crystal & space group & case & theory & remark & ΔE relative to the R32 ordered structure (71% unlike pairs) [meV per atom] \\
\hline
YGaO3 & R-3 & R-3 order with 43% unlike pairs & PBE0 & doubtful: it includes the strain energy of another functional's geometry & 40.48 \\